Simulation summary

We ran scalar-relativistic Hartree-Fock on a free pair of neutral gallium and cesium atoms (pair energy minus the sum of the isolated-atom energies, lowest state found) (remark: not checked against measurements) and found that its interaction energy (0.3 Å apart) is 10077.6 eV, its interaction energy (0.35 Å apart) is 6818.7 eV, its interaction energy (0.4 Å apart) is 4781.9 eV, its interaction energy (0.45 Å apart) is 3360.5 eV, its interaction energy (0.5 Å apart) is 2425.1 eV and its interaction energy (0.6 Å apart) is 1365.9 eV.
When a free pair of neutral neon and bismuth atoms (pair energy minus the sum of the isolated-atom energies, lowest state found) is calculated with scalar-relativistic Hartree-Fock (remark: not checked against measurements; lacks spin-orbit coupling, which matters here), the interaction energy (1.5 Å apart) is 14.30 eV, the interaction energy (1.6 Å apart) is 10.11 eV, the interaction energy (1.8 Å apart) is 5.611 eV, the interaction energy (2 Å apart) is 3.283 eV, the interaction energy (2.2 Å apart) is 1.879 eV and the interaction energy (2.4 Å apart) is 1.082 eV.
We ran scalar-relativistic Hartree-Fock on a free pair of neutral bromine and zirconium atoms (pair energy minus the sum of the isolated-atom energies, lowest state found) (remark: not checked against measurements) and found that its interaction energy (2.2 Å apart) is -2.228 eV.
We ran scalar-relativistic Hartree-Fock on a free pair of neutral silicon and rubidium atoms (pair energy minus the sum of the isolated-atom energies, lowest state found) (remark: not checked against measurements) and found that its interaction energy (1.1 Å apart) is 80.99 eV, its interaction energy (1.2 Å apart) is 56.06 eV, its interaction energy (1.3 Å apart) is 38.84 eV, its interaction energy (1.4 Å apart) is 27.13 eV, its interaction energy (1.5 Å apart) is 19.21 eV and its interaction energy (1.6 Å apart) is 13.83 eV.
We ran scalar-relativistic PBE0 on a free pair of neutral magnesium and tungsten atoms (pair energy minus the sum of the isolated-atom energies, lowest state found) (remark: not checked against measurements) and found that its interaction energy (0.25 Å apart) is 8433.4 eV, its interaction energy (0.3 Å apart) is 5354.5 eV, its interaction energy (0.35 Å apart) is 3567.7 eV, its interaction energy (0.4 Å apart) is 2478.8 eV, its interaction energy (0.45 Å apart) is 1772.4 eV and its interaction energy (0.5 Å apart) is 1287.2 eV.
We ran scalar-relativistic MP2 on an isolated pair of neutral Ge and Mo atoms (lowest electronic state found, relative to the separate atoms) (remark: not checked against measurements) and found that its interaction energy (0.45 Å apart) is 2848.3 eV, its interaction energy (0.5 Å apart) is 2100.1 eV, its interaction energy (0.6 Å apart) is 1103.5 eV, its interaction energy (0.7 Å apart) is 618.7 eV, its interaction energy (0.8 Å apart) is 371.5 eV and its interaction energy (0.9 Å apart) is 233.3 eV.
When a free pair of neutral germanium and selenium atoms (pair energy minus the sum of the isolated-atom energies, lowest state found) is calculated with scalar-relativistic ωB97M-V (remark: not checked against measurements), the interaction energy (1.2 Å apart) is 45.61 eV, the interaction energy (1.3 Å apart) is 27.87 eV, the interaction energy (1.4 Å apart) is 15.97 eV, the interaction energy (1.5 Å apart) is 7.995 eV, the interaction energy (1.6 Å apart) is 2.710 eV and the interaction energy (1.8 Å apart) is -2.837 eV.
We ran scalar-relativistic LDA on an isolated pair of neutral C and Sc atoms (lowest electronic state found, relative to the separate atoms) (remark: not checked against measurements) and found that its interaction energy (0.8 Å apart) is 58.61 eV, its interaction energy (0.9 Å apart) is 31.54 eV, its interaction energy (1 Å apart) is 16.14 eV, its interaction energy (1.1 Å apart) is 7.409 eV, its interaction energy (1.2 Å apart) is 2.329 eV and its interaction energy (1.3 Å apart) is -0.767 eV.
When a free pair of neutral rubidium and thallium atoms (pair energy minus the sum of the isolated-atom energies, lowest state found) is calculated with scalar-relativistic CCSD(T) (remark: not checked against measurements; lacks spin-orbit coupling, which matters here), the interaction energy (1.8 Å apart) is 14.17 eV, the interaction energy (2 Å apart) is 7.408 eV, the interaction energy (2.2 Å apart) is 3.838 eV, the interaction energy (2.4 Å apart) is 1.918 eV, the interaction energy (2.6 Å apart) is 0.901 eV and the interaction energy (2.8 Å apart) is 0.394 eV.
We ran scalar-relativistic LDA on a free pair of neutral sulfur and iron atoms (pair energy minus the sum of the isolated-atom energies, lowest state found) (remark: not checked against measurements) and found that its interaction energy (1.1 Å apart) is 31.90 eV, its interaction energy (1.2 Å apart) is 18.26 eV, its interaction energy (1.3 Å apart) is 9.532 eV, its interaction energy (1.4 Å apart) is 3.748 eV, its interaction energy (1.5 Å apart) is -0.077 eV and its interaction energy (1.6 Å apart) is -2.564 eV.
When an isolated pair of neutral Cu and In atoms (lowest electronic state found, relative to the separate atoms) is calculated with scalar-relativistic r²SCAN (remark: not checked against measurements), the interaction energy (2.2 Å apart) is -1.908 eV.
We ran scalar-relativistic CCSD(T) on an isolated pair of neutral K and Ir atoms (lowest electronic state found, relative to the separate atoms) (remark: not checked against measurements; lacks spin-orbit coupling, which matters here) and found that its interaction energy (1.6 Å apart) is 7.610 eV, its interaction energy (1.8 Å apart) is 2.434 eV, its interaction energy (2 Å apart) is 0.464 eV and its interaction energy (2.2 Å apart) is -0.711 eV.
We ran scalar-relativistic PBE0 on a free pair of neutral cobalt and germanium atoms (pair energy minus the sum of the isolated-atom energies, lowest state found) (remark: not checked against measurements) and found that its interaction energy (0.6 Å apart) is 741.2 eV, its interaction energy (0.7 Å apart) is 438.6 eV, its interaction energy (0.8 Å apart) is 263.1 eV, its interaction energy (0.9 Å apart) is 158.5 eV, its interaction energy (1 Å apart) is 96.24 eV and its interaction energy (1.1 Å apart) is 58.45 eV.
We ran scalar-relativistic ωB97M-V on an isolated pair of neutral Li and Hf atoms (lowest electronic state found, relative to the separate atoms) (remark: not checked against measurements; lacks spin-orbit coupling, which matters here) and found that its interaction energy (2.2 Å apart) is 0.108 eV and its interaction energy (2.4 Å apart) is -0.206 eV.
When a free pair of neutral chlorine and tungsten atoms (pair energy minus the sum of the isolated-atom energies, lowest state found) is calculated with scalar-relativistic PBE0 (remark: not checked against measurements), the interaction energy (0.7 Å apart) is 554.8 eV, the interaction energy (0.8 Å apart) is 339.0 eV and the interaction energy (0.9 Å apart) is 209.2 eV.
When a free pair of neutral beryllium and gallium atoms (pair energy minus the sum of the isolated-atom energies, lowest state found) is calculated with scalar-relativistic LDA (remark: not checked against measurements), the interaction energy (1.4 Å apart) is 4.831 eV, the interaction energy (1.5 Å apart) is 2.912 eV, the interaction energy (1.6 Å apart) is 1.610 eV, the interaction energy (1.8 Å apart) is 0.088 eV, the interaction energy (2 Å apart) is -0.804 eV and the interaction energy (2.2 Å apart) is -1.128 eV.
We ran scalar-relativistic ωB97M-V on an isolated pair of neutral Cu and Ru atoms (lowest electronic state found, relative to the separate atoms) (remark: not checked against measurements) and found that its interaction energy (2.2 Å apart) is -1.658 eV.
We ran scalar-relativistic LDA on a free pair of neutral oxygen and gallium atoms (pair energy minus the sum of the isolated-atom energies, lowest state found) (remark: not checked against measurements) and found that its interaction energy (0.9 Å apart) is 53.01 eV, its interaction energy (1 Å apart) is 28.67 eV, its interaction energy (1.1 Å apart) is 13.59 eV, its interaction energy (1.2 Å apart) is 4.525 eV, its interaction energy (1.3 Å apart) is -0.725 eV and its interaction energy (1.4 Å apart) is -3.605 eV.
When a free pair of neutral krypton and iridium atoms (pair energy minus the sum of the isolated-atom energies, lowest state found) is calculated with scalar-relativistic PBE0 (remark: not checked against measurements), the interaction energy (0.8 Å apart) is 590.3 eV, the interaction energy (0.9 Å apart) is 364.0 eV and the interaction energy (1 Å apart) is 227.3 eV.
When a free pair of neutral helium and sulfur atoms (pair energy minus the sum of the isolated-atom energies, lowest state found) is calculated with scalar-relativistic LDA (remark: not checked against measurements), the interaction energy (0.6 Å apart) is 62.60 eV, the interaction energy (0.7 Å apart) is 34.64 eV, the interaction energy (0.8 Å apart) is 19.21 eV, the interaction energy (0.9 Å apart) is 10.69 eV, the interaction energy (1 Å apart) is 6.023 eV and the interaction energy (1.1 Å apart) is 3.501 eV.
When an isolated pair of neutral Mg and Ni atoms (lowest electronic state found, relative to the separate atoms) is calculated with scalar-relativistic CCSD(T) (remark: not checked against measurements), the interaction energy (0.15 Å apart) is 11285.2 eV, the interaction energy (0.2 Å apart) is 6448.8 eV, the interaction energy (0.25 Å apart) is 4112.0 eV, the interaction energy (0.3 Å apart) is 2707.8 eV, the interaction energy (0.35 Å apart) is 1818.6 eV and the interaction energy (0.4 Å apart) is 1261.9 eV.
When a free pair of neutral carbon and gallium atoms (pair energy minus the sum of the isolated-atom energies, lowest state found) is calculated with scalar-relativistic PBE0 (remark: not checked against measurements), the interaction energy (0.125 Å apart) is 8948.5 eV, the interaction energy (0.15 Å apart) is 6460.3 eV, the interaction energy (0.2 Å apart) is 3660.4 eV, the interaction energy (0.25 Å apart) is 2270.4 eV, the interaction energy (0.3 Å apart) is 1517.3 eV and the interaction energy (0.35 Å apart) is 1067.7 eV.
We ran scalar-relativistic PBE0 on a free pair of neutral cobalt and tellurium atoms (pair energy minus the sum of the isolated-atom energies, lowest state found) (remark: not checked against measurements) and found that its interaction energy (0.3 Å apart) is 8714.8 eV, its interaction energy (0.35 Å apart) is 5877.8 eV, its interaction energy (0.4 Å apart) is 4109.6 eV, its interaction energy (0.45 Å apart) is 2955.4 eV, its interaction energy (0.5 Å apart) is 2115.2 eV and its interaction energy (0.6 Å apart) is 1129.6 eV.
We ran scalar-relativistic PBE0 on a free pair of neutral cobalt and molybdenum atoms (pair energy minus the sum of the isolated-atom energies, lowest state found) (remark: not checked against measurements) and found that its interaction energy (2 Å apart) is -0.143 eV.
We ran scalar-relativistic CCSD(T) on a free pair of neutral vanadium and bismuth atoms (pair energy minus the sum of the isolated-atom energies, lowest state found) (remark: not checked against measurements) and found that its interaction energy (0.45 Å apart) is 3429.2 eV, its interaction energy (0.5 Å apart) is 2502.2 eV, its interaction energy (0.6 Å apart) is 1384.9 eV, its interaction energy (0.7 Å apart) is 792.5 eV, its interaction energy (0.8 Å apart) is 478.0 eV and its interaction energy (0.9 Å apart) is 303.1 eV.
We ran scalar-relativistic CCSD(T) on a free pair of neutral sodium and tellurium atoms (pair energy minus the sum of the isolated-atom energies, lowest state found) (remark: not checked against measurements) and found that its interaction energy (1.3 Å apart) is 28.02 eV, its interaction energy (1.4 Å apart) is 19.29 eV, its interaction energy (1.5 Å apart) is 13.38 eV, its interaction energy (1.6 Å apart) is 9.220 eV, its interaction energy (1.8 Å apart) is 3.956 eV and its interaction energy (2 Å apart) is 1.091 eV.
When an isolated pair of neutral V and Rb atoms (lowest electronic state found, relative to the separate atoms) is calculated with scalar-relativistic r²SCAN (remark: not checked against measurements), the interaction energy (0.25 Å apart) is 8977.7 eV, the interaction energy (0.3 Å apart) is 5906.3 eV, the interaction energy (0.35 Å apart) is 4071.9 eV, the interaction energy (0.4 Å apart) is 2782.5 eV, the interaction energy (0.45 Å apart) is 1966.9 eV and the interaction energy (0.5 Å apart) is 1439.3 eV.
When an isolated pair of neutral Co and As atoms (lowest electronic state found, relative to the separate atoms) is calculated with scalar-relativistic Hartree-Fock (remark: not checked against measurements), the interaction energy (2 Å apart) is 1.758 eV.
We ran scalar-relativistic ωB97M-V on a free pair of neutral lanthanum and iridium atoms (pair energy minus the sum of the isolated-atom energies, lowest state found) (remark: not checked against measurements) and found that its interaction energy (0.9 Å apart) is 523.4 eV and its interaction energy (1 Å apart) is 320.1 eV.
We ran scalar-relativistic r²SCAN on an isolated pair of neutral Kr and Sn atoms (lowest electronic state found, relative to the separate atoms) (remark: not checked against measurements) and found that its interaction energy (1.3 Å apart) is 67.66 eV, its interaction energy (1.4 Å apart) is 46.98 eV, its interaction energy (1.5 Å apart) is 32.68 eV, its interaction energy (1.6 Å apart) is 22.72 eV, its interaction energy (1.8 Å apart) is 10.94 eV and its interaction energy (2 Å apart) is 5.201 eV.
We ran scalar-relativistic CCSD(T) on a free pair of neutral magnesium and rhenium atoms (pair energy minus the sum of the isolated-atom energies, lowest state found) (remark: not checked against measurements; lacks spin-orbit coupling, which matters here; less sure, as one determinant describes the pair poorly) and found that its interaction energy (2.4 Å apart) is 0.852 eV and its interaction energy (2.6 Å apart) is 0.365 eV.
When an isolated pair of neutral Br and Sn atoms (lowest electronic state found, relative to the separate atoms) is calculated with scalar-relativistic LDA (remark: not checked against measurements), the interaction energy (0.3 Å apart) is 10389.6 eV, the interaction energy (0.35 Å apart) is 7053.2 eV, the interaction energy (0.4 Å apart) is 4978.8 eV, the interaction energy (0.45 Å apart) is 3503.5 eV, the interaction energy (0.5 Å apart) is 2533.0 eV and the interaction energy (0.6 Å apart) is 1434.0 eV.